Computed values

Formula; Case; Functional; Remark; Result
gaseous HfCl4⁺; doublet, cation of: hafnium tetrachloride; ωB97X-D3(BJ); -; "Hf Hirshfeld charge 0.85 e; lowest Cl Hirshfeld atomic charge -0.05 e; most positive chlorine Hirshfeld atomic charge 0.13 e; Hirshfeld atomic spin population of hafnium -0.01; lowest Hirshfeld spin population among the chlorine atoms 0.00; maximum Hirshfeld N_α − N_β on one Cl atom 0.50"
bare Pt(111); ordered monolayer of the thiol C18H38S (R-SH → RS* + ½ H2, R = octadecyl), 3.75 molecules per nm², 1 per cell; rev-vdW-DF2; "this kind of calculation missed its lab check; such changes were mostly too negative"; work function difference (coated minus uncoated) -2.10 eV